Computed values

We ran PBEsol on HSE06 geometries on the (Vac_O + Vac_Ge) complex in rutile germania (charge -1, spin 1/2, about Cs symmetry, nucleus: Ge with 6 O at 1.74 to 1.96 Å, 1.91 Å from the atom with the most spin) and found that its ⁷³Ge quadrupolar coupling constant is 29.0 MHz and its net unpaired spin inside the atomic Voronoi polyhedron is -0.007 electrons.
We ran ωB97M-V/SMD//B3LYP-D4 on the GeH(GeH3)2-H + HOCl reaction (Ge–H oxidation, aqueous, Ge cluster model) (3 further explicit waters, etchant at 1 mol/L, one-step oxidation) (remark: this method missed its lab check; the change with temperature is unreliable; B3LYP-D4 and ωB97M-V disagree, so the saddle may be misplaced; ωB97M-V's barriers for Ge and SiGe are far above those from measured etch rates) and found that its largest free energy barrier at 80 °C measured from the reactants or any preceding minimum is 134.8 kJ/mol and its log₁₀(k_TST/s⁻¹) per bond (80 °C, [etchant] = 1 M) is -7.1.
We ran RPBE//rev-vdW-DF2 on HCl* + O* → OH* + Cl* on Co(0001) (remark: the path may rise further; only an estimate, as no saddle converged) and found that its barrier height from the separately adsorbed reactants is 0.24 eV.
We ran r²SCAN on Heusler Pd2HfAl (space group Fm-3m) (r2SCAN structure) (remark: the lattice has imaginary phonons at 295 K in one or more functionals) and found that its v_F (Fermi-surface average) is 5.41 ×10⁵ m/s.
We ran ωB97X-D3(BJ) on gaseous Se(SiMe3)Cl⁺ (doublet, cation of: chloro(trimethylsilyl)selenium) and found that its ZPVE is 3.097 eV.
We ran RPBE on Mg2Cu (space group #70) (with a the shortest axis and c the longest) (remark: not checked against measurements) and found that its square of the intraband plasma energy along the a axis is 39.7 eV², its ħ²ω_p² (Drude, E ∥ b) is 34.0 eV² and its square of the intraband plasma energy along the c axis is 28.7 eV².
When the gas-phase dissociative ionization e⁻ + SnClBr2 → SnBr2⁺ + Cl + 2 e⁻ is calculated with CCSD(T)//ωB97X-D3(BJ) (remark: not checked against measurements), the thermodynamic energy threshold E_thr at 0 K is 11.40 eV.
When SOCl2 on clean Ir(111) (coverage 0.98 per nm², reacted: split into SO (on Ir) and 2 × Cl (on Ir), 2 S-Cl bonds opened) is calculated with rev-vdW-DF2 (remark: the same calculation in r2SCAN+rVV10 missed its lab check), the reactive adsorption energy relative to the gas-phase molecule (negative = exothermic) is -4.32 eV.
We ran PBE0-D3(BJ) on the gas-phase reaction SiF3CH3 → SiF3CH2 + H (remark: not checked against measurements) and found that its ΔH_rxn at 298 K is 419.7 kJ/mol and its entropy change on reaction at a temperature of 298 K and a pressure of 1 bar is 135 J/(mol K).
When the fragmentation of surface-bound SiF into adsorbed F and Si atoms on the Ni-terminated (100) facet of δ-Ni2Si (Miller indices for b < a < c) is calculated with optB88-vdW//rev-vdW-DF2 (remark: the same calculation in rev-vdW-DF2 missed its lab check), the activation energy from the adsorbed reactant is 1.04 eV.
We ran LAK on r2SCAN geometries on a Zn atom (bonded to 5 O; to 4 O without the defect; 2.40 Å from the defect) at interstitial H (charge +1; as a hydroxyl; nearest metals Zn at 2.4 Å, In at 2.5 Å, In at 2.7 Å, Ga at 3.0 Å and In at 3.0 Å) in amorphous In-Ga-Zn-O (In:Ga:Zn = 3:1:2) (remark: such values missed their lab check; a learned potential made the glass; the sign means little, as η is near 1) and found that its ⁶⁷Zn C_Q is -16.0 MHz.
When the Co_i defect in sapphire (aluminum oxide) (in its lowest form at each charge) is calculated with DD-r2SCAN (remark: not checked against measurements), the E(+3/+2) - E_VBM is 2.52 eV, the pressure derivative of the (+3/+2) level position above the valence-band maximum is -1 meV/GPa and the shift per unit pressure of the (+3/+2) trap depth measured from the conduction band edge, E_C − E_T is 51 meV/GPa.
We ran transition-state theory on optB88-vdW//r2SCAN+rVV10 on the reaction HfCl4 → HfCl3* + Cl* at a full inhibitor layer of pivalic acid (bound by tBuCOOH → C5H9O2* + ½ H2; 3.4 per nm²) on bare Cu(111) (1.48 nm² cell, gas at 10 Pa) (remark: not checked against measurements; from a constrained structure, not a true saddle; the inhibitors move aside, over an unknown barrier; the top may be a constrained point on the way into the layer; with estimated vibrations) and found that its k_B T² d ln k/dT for the reaction from the adsorbed state at 250 °C is 1.27 eV, its common logarithm of the forward reaction rate coefficient (per second, from the adsorbed state) at 250 °C is -0.2, its log10 of the reverse rate constant in s⁻¹ at 250 °C is -6.6 and its log10 of the reactive uptake coefficient at 250 °C is -13.3.
We ran transition-state theory on optB88-vdW//r2SCAN+rVV10 on the reaction [C5H7O2]* + Ru(dmbd)(CO)3 → [C5H7O2]Ru(dmbd)(CO)2* + CO (Ru(dmbd)(CO)3 = tricarbonyl(2,3-dimethylbutadiene)ruthenium) at a full inhibitor layer of acetylacetone (enol) (bound by Hacac → C5H7O2* + ½ H2; 3.4 per nm²) on clean (100) surface of TiN (1.78 nm² cell, gas at 10 Pa) (remark: not checked against measurements; from a constrained structure, not a true saddle; its electronic state is in doubt; the final products' energy is unknown; with estimated vibrations) and found that its log10 of the net rate per site in s⁻¹ at 150 °C, ignoring competing reactions is -61.1, its log10 of the net rate per site in s⁻¹ at 250 °C, ignoring competing reactions is -50.1 and its log10 of the net rate per site in s⁻¹ at 350 °C, ignoring competing reactions is -42.6.
When the reaction [C4H12NSi]* + Ru(tmm)(CO)3 → [C4H12NSi]Ru(tmm)(CO)2* + CO (Ru(tmm)(CO)3 = tricarbonyl(trimethylenemethane)ruthenium) at a full inhibitor layer of bis(dimethylamino)dimethylsilane (bound by SiMe2(NMe2)2 + H* → SiC4H12N* + C2H7N; 1.4 per nm²), less one molecule per cell, on native copper oxide modeled as Cu2O(100) with 5.6 bridging OH nm⁻² (1.43 nm² cell) is calculated with optB88-vdW//r2SCAN+rVV10 (remark: not checked against measurements), the reaction energy with the products still adsorbed, referenced to the separated reactants is 0.47 eV and the reaction energy to the fully separated products, referenced to the separated reactants is 0.82 eV.
We ran scalar-relativistic ωB97M-V on a single gas-phase pair of neutral Fe and Y atoms (lowest electronic state found, classical scattering by the repulsive part of the potential, by centre-of-mass energy) (remark: not checked against measurements) and found that its diffusion cross section at 100 eV is 3.57 Å², its diffusion cross section at 300 eV is 2.33 Å², its diffusion cross section at 1000 eV is 1.34 Å² and its diffusion cross section at 3000 eV is 0.688 Å².
When the reaction SiH4(g) + Cl* → SiH3* + HCl(g) (exchange with a surface group; the two bonds swap partners) at a surface Ge atom next to Ge on Si(001)-2x1:Cl (2.36 nm² cell) is calculated with r2SCAN+rVV10 (remark: not checked against measurements; includes a rearrangement after desorption; other bonds change too), the overall kinetic barrier for reaction and desorption (largest cumulative climb between any state and a later one) is 1.59 eV.
When the Σ17 (530)[001] symmetric tilt grain boundary in C11b MoSi2 is calculated with RPBE (remark: not checked against measurements), the E_GB is 1.570 J m-2.
We ran transition-state theory with Eckart tunneling on PBE0-D3(BJ)//ωB97X-D3(BJ) on the gas-phase conversion of TaBr5 to Ta(NH2NH)Br4 via protonolysis by N2H4 with release of HBr (remark: the same calculation in ωB97M-V missed its lab check on rates; overstated, as the saddle lies below the reactants) and found that its log₁₀ of the rate coefficient in cm³ molecule⁻¹ s⁻¹ at 100 °C in the high-pressure limit is -11.7, its log₁₀ of the rate coefficient in cm³ molecule⁻¹ s⁻¹ at 200 °C in the high-pressure limit is -12.5, its log₁₀ of the rate coefficient in cm³ molecule⁻¹ s⁻¹ at 300 °C in the high-pressure limit is -13.0 and its log₁₀ of the rate coefficient in cm³ molecule⁻¹ s⁻¹ at 400 °C in the high-pressure limit is -13.4.
When a Zn atom (bonded to 4 O; 3.38 Å from the defect) at interstitial H (charge -1; as a hydroxyl; nearest metals In at 2.4 Å, In at 2.5 Å, Zn at 2.6 Å, Zn at 2.8 Å and Ga at 3.1 Å) in InGaZnO4 (amorphous, low density, 5.24 g/cm³) is calculated with HSE06 on r2SCAN geometries (remark: such values missed their lab check; a learned potential made the glass; metals trap two of the electrons, and in HSE06 such forms are almost never as stable as charge +1; includes a lasting rearrangement of the glass), the ⁶⁷Zn C_Q is 32.4 MHz.
When a brookite TiO2 supercell of 8 formula units with 2 Ti replaced by Sc and 1 O removed (lowest arrangement found, stress-free, space group P-1) is calculated with r2SCAN+rVV10 (remark: not checked against measurements; the brookite cell's phonons weren't tested), the shortest cell length is 5.377 Å, the intermediate lattice parameter is 5.662 Å, the largest unit cell length is 9.541 Å, the V/f.u. is 36.13 Å^3 and the largest atomic shift from an ideal position is 1.21 Å.
When an O atom (bonded to 2 In and 2 Zn; 3.91 Å from the defect) at interstitial H (charge -1; as a hydroxyl; nearest metals Zn at 2.4 Å, Zn at 2.5 Å, Zn at 2.6 Å, Zn at 2.6 Å and Zn at 2.7 Å) in a-In-Zn-O (cation ratio In:Zn = 1:3) is calculated with LAK on r2SCAN geometries (remark: such values missed their lab check; a learned potential made the glass; it may ionize in a larger cell; metals trap two of the electrons, and in HSE06 such forms are almost never as stable as charge +1), the nuclear quadrupole coupling constant C_Q of ¹⁷O is -1.86 MHz.
When scission of surface-bound CCHC(C)CHC into surface-bound CCHCCHC and a carbon adatom on Ru(10-11) is calculated with rev-vdW-DF2, the length of the breaking C-C bond at the TS is 2.19 Å, the abs(ν_imag) at the TS, rigid slab is 409 1/cm, the q_ads(TS), net Bader charge is -1.77 e and the zero-point energy contribution to the forward activation barrier is -0.10 eV.
When the Al_i defect in titanium trialuminide (space group #139) (D022 structure) is calculated with PBEsol + transition-state theory with r2SCAN vibrations (remark: the same calculation in r2SCAN missed its lab check on diffusion in compounds), the lg D of the migrating defect in the [001] direction (c axis), D in cm² s⁻¹, 300 °C is -14.3.
When the dissociation of adsorbed SiClF3 into adsorbed SiClF2 and adsorbed F on the Si-terminated (021) surface of C49-TiSi2 (indexed with a < c < b) is calculated with RPBE//rev-vdW-DF2 (remark: DFT didn't follow the whole path), the transition-state energy referenced to the vapor-phase reactant is 0.97 eV.
We ran ωB97M-V without VV10//ωB97X-D3(BJ) on gaseous CoCl2(NHMe2) (name: dichloro(dimethylamine)cobalt) and found that its dipole moment μ is 5.94 D.
When Bi substituting for Mo at the unstable stacking fault for 1/2[11-1] slip on (112) in molybdenum (space group #229) is calculated with RPBE on r2SCAN geometries (remark: not checked against measurements), the E_seg at the site nearest the fault plane, negative for binding is -1.226 eV.
We ran PBE0-D3(BJ)/SMD//B3LYP-D4 on hydrolytic Si–N scission by the acid H3O⁺(aq) in a Si(NH2)2F-NHSiH3 cluster representing silicon nitride (no further explicit waters, etchant at 1 mol/L, associative path) (remark: this method missed its lab check; probably overstates the barrier, as another protonated group would leave first; a lower path may exist; with so few waters the separated reactants lie too high, so the etchant seems too reactive; ωB97M-V's Si-N barriers are far below those from measured etch rates) and found that its largest free energy barrier at 25 °C measured from the reactants or any preceding minimum is 122.4 kJ/mol and its log₁₀(k_TST/s⁻¹) per bond (25 °C, [etchant] = 1 M) is -8.6.
We ran HSE06 on r2SCAN geometries on an In atom (bonded to 5 O and 1 H; to 6 O without the defect; 1.94 Å from the defect) at an O vacancy holding one H (charge -1; as H on metal; the missing O was bonded to 2 In and 1 Ga; nearest metals Ga at 1.7 Å, In at 2.1 Å, Zn at 2.7 Å, In at 3.4 Å and Zn at 3.5 Å) in amorphous In-Ga-Zn-O (In:Ga:Zn = 4:2:3) (remark: such values missed their lab check, which had only other elements; a learned potential made the glass; it may ionize in a larger cell; metals trap two of the electrons, and in HSE06 such forms are almost never as stable as charge +1; includes a lasting rearrangement of the glass) and found that its ¹¹⁵In NMR quadrupolar coupling parameter C_Q is 184 MHz.
We ran scalar-relativistic CCSD(T) on an isolated pair of neutral Os and Bi atoms (lowest electronic state found, head-on collision, by centre-of-mass energy) (remark: not checked against measurements; lacks spin-orbit coupling, which matters here; less sure, as one determinant describes the pair poorly) and found that its apsis of the collision at 10 eV is 1.795 Å and its apsis of the collision at 30 eV is 1.588 Å.
When the gas-phase ion-pair dissociation e⁻ + RuCl3Br → RuCl2Br⁺ + Cl⁻ + e⁻ is calculated with CCSD(T)//ωB97X-D3(BJ) (remark: not checked against measurements; some of this molecule's thresholds have a large triples correction; a ground state's spin is unsure), the thermodynamic energy threshold E_thr at 0 K is 8.24 eV.
When the Ce_Mg defect in periclase (magnesium oxide) is calculated with HSE (remark: less sure for a partly filled d or f shell; the host's gap may be too narrow; not checked against measurements), the E(+2/+1) - E_VBM is 2.98 eV and the E_CBM - E(+2/+1) is 3.56 eV.